formula & symmetry & method & result & experiment \\
\hline
BaSrThO4 & Cmc21 & DFT-r2SCAN & magnetic moment 0.00 μB per atom & - \\
AuO & P21/c & DFT-r2SCAN & bulk modulus K 90 GPa & - \\
CeMgOs2B8 & Amm2 & DFT-r2SCAN & ΔH_f -0.38 eV/atom & - \\
CuAu-ordered CuAlSe2 & - & DFT-r2SCAN & ρ 4.78 g/cm³; E_compound − E_competing phases 12 meV atom⁻¹; atomisation energy per atom 3.88 eV/atom & CuAlSe2 (chalcopyrite, I-42d): density = 4.7 g/cm³ \\
Tc3S2Br5 & R3 & r2SCAN+rVV10 & ρ 4.37 g/cm³; atomisation energy per atom 3.99 eV/atom & - \\
CaUF6 & Amm2 & r2SCAN+U & calculated smallest direct band-gap energy E_g,dir 1.92 eV & - \\
RbKTlGa2 & I4/mmm & DFT-HSE06 & calculated smallest direct band-gap energy E_g,dir 0.71 eV & - \\
BaY2MgO5 & Immm & DFT-HSE06 & calculated energy gap 4.48 eV & - \\